r2SCAN+rVV10 shifted to the HSE06 gap gives Fr₂Na₃Br₅ (space group C2/m, #12) an absorption threshold for vertical transitions at α = 1 μm⁻¹ of 5.09 eV, a computed absorption onset energy minus bandgap of 0.13 eV, an absorption threshold for vertical transitions at α = 10 μm⁻¹ of 6.12 eV, a direct-transition absorption coefficient α(589 nm) of 0.00 per μm and an ideal solar cell efficiency for a 0.5 μm thick absorber with direct absorption only of 0.0 %. r2SCAN+rVV10 shifted to the HSE06 gap predicts that KCaTbBr₆ (space group P-31c, #163) (remark: 4f levels left out) has an absorption threshold for vertical transitions at α = 1 μm⁻¹ of 5.77 eV, a computed absorption onset energy minus bandgap of 0.07 eV, an absorption threshold for vertical transitions at α = 10 μm⁻¹ of 5.87 eV, a direct-transition absorption coefficient α(589 nm) of 0.00 per μm and an ideal solar cell efficiency for a 0.5 μm thick absorber with direct absorption only of 0.0 %. r2SCAN+rVV10 shifted to the HSE06 gap gives C₁₃H₁₄AgClN₂O₄S₂ (space group P-1, #2) an absorption threshold for vertical transitions at α = 1 μm⁻¹ of 3.64 eV, a computed absorption onset energy minus bandgap of 0.04 eV, an absorption threshold for vertical transitions at α = 10 μm⁻¹ of 4.47 eV, a direct-transition absorption coefficient α(589 nm) of 0.00 per μm and an ideal solar cell efficiency for a 0.5 μm thick absorber with direct absorption only of 0.7 %. r2SCAN+rVV10 shifted to the HSE06 gap predicts that Cs₃Rb₂KI₆ (space group C2/m, #12) has an absorption threshold for vertical transitions at α = 1 μm⁻¹ of 4.95 eV, a computed absorption onset energy minus bandgap of 0.02 eV, an absorption threshold for vertical transitions at α = 10 μm⁻¹ of 5.54 eV, a direct-transition absorption coefficient α(589 nm) of 0.00 per μm and an ideal solar cell efficiency for a 0.5 μm thick absorber with direct absorption only of 0.0 %. r2SCAN+U shifted to the HSE06 gap gives NiTa₂Te₂O₁₀ (space group P-1, #2) an absorption threshold for vertical transitions at α = 1 μm⁻¹ of 4.70 eV, a computed absorption onset energy minus bandgap of 0.31 eV, an absorption threshold for vertical transitions at α = 10 μm⁻¹ of 4.85 eV, a direct-transition absorption coefficient α(589 nm) of 0.00 per μm and an ideal solar cell efficiency for a 0.5 μm thick absorber with direct absorption only of 0.0 %. r2SCAN shifted to the HSE06 gap gives LiScP₂O₇ (space group P2₁, #4) an absorption threshold for vertical transitions at α = 1 μm⁻¹ of 7.22 eV, a computed absorption onset energy minus bandgap of 0.17 eV, an absorption threshold for vertical transitions at α = 10 μm⁻¹ of 7.31 eV, a direct-transition absorption coefficient α(589 nm) of 0.00 per μm and an ideal solar cell efficiency for a 0.5 μm thick absorber with direct absorption only of 0.0 %. r2SCAN shifted to the HSE06 gap predicts that K₆ZnO₄ (space group P6₃mc, #186) has an absorption threshold for vertical transitions at α = 1 μm⁻¹ of 3.08 eV, a computed absorption onset energy minus bandgap of 0.05 eV, an absorption threshold for vertical transitions at α = 10 μm⁻¹ of 3.62 eV, a direct-transition absorption coefficient α(589 nm) of 0.00 per μm and an ideal solar cell efficiency for a 0.5 μm thick absorber with direct absorption only of 3.7 %. r2SCAN+rVV10 shifted to the HSE06 gap gives (C₄H₁₀O₂N)Cl·H₂O (space group P1, #1) an absorption threshold for vertical transitions at α = 1 μm⁻¹ of 6.66 eV, a computed absorption onset energy minus bandgap of 0.05 eV, an absorption threshold for vertical transitions at α = 10 μm⁻¹ of 7.81 eV, a direct-transition absorption coefficient α(589 nm) of 0.00 per μm and an ideal solar cell efficiency for a 0.5 μm thick absorber with direct absorption only of 0.0 %. r2SCAN+rVV10 shifted to the HSE06 gap predicts that C₄H₁₂F₁₀N₂Th₂ (space group P2₁/c, #14) has an absorption threshold for vertical transitions at α = 1 μm⁻¹ of 9.16 eV, a computed absorption onset energy minus bandgap of 0.10 eV, an absorption threshold for vertical transitions at α = 10 μm⁻¹ of 9.39 eV, a direct-transition absorption coefficient α(589 nm) of 0.00 per μm and an ideal solar cell efficiency for a 0.5 μm thick absorber with direct absorption only of 0.0 %. r2SCAN shifted to the HSE06 gap predicts that Na₃Cd₃ReO₈ (space group R-3m, #166) has an absorption threshold for vertical transitions at α = 1 μm⁻¹ of 2.99 eV, a computed absorption onset energy minus bandgap of 0.15 eV, an absorption threshold for vertical transitions at α = 10 μm⁻¹ of 3.25 eV, a direct-transition absorption coefficient α(589 nm) of 0.00 per μm and an ideal solar cell efficiency for a 0.5 μm thick absorber with direct absorption only of 4.5 %. r2SCAN shifted to the HSE06 gap predicts that ZnScAlO4 (space group Imma) has an absorption threshold for vertical transitions at α = 1 μm⁻¹ of 5.25 eV, a computed absorption onset energy minus bandgap of 0.05 eV, an absorption threshold for vertical transitions at α = 10 μm⁻¹ of 6.22 eV, a direct-transition absorption coefficient α(589 nm) of 0.00 per μm and an ideal solar cell efficiency for a 0.5 μm thick absorber with direct absorption only of 0.0 %. r2SCAN+rVV10 shifted to the HSE06 gap predicts that C₉H₉NO₃S (space group P-1, #2) has an absorption threshold for vertical transitions at α = 1 μm⁻¹ of 3.45 eV, a computed absorption onset energy minus bandgap of 0.02 eV, an absorption threshold for vertical transitions at α = 10 μm⁻¹ of 3.47 eV, a direct-transition absorption coefficient α(589 nm) of 0.00 per μm and an ideal solar cell efficiency for a 0.5 μm thick absorber with direct absorption only of 1.5 %.